First-principles data

Q: What does DD-RSH-CAM give for vanadium (V, which isn't a vacancy) on Y's site in YAG (Y3Al5O12) in Ia-3d?
A: The distance from the V atom to its nearest neighbour, O (charge +2) is 1.81 Å, the displacement of the V atom from the lattice site (charge +2) is 0.69 Å, the distance from the V atom to its nearest neighbour, O (charge +1) is 1.95 Å, the displacement of the V atom from the lattice site (charge +1) is 0.53 Å, the distance from the V atom to its nearest neighbour, O (charge 0) is 2.09 Å and the displacement of the V atom from the lattice site (charge 0) is 0.41 Å.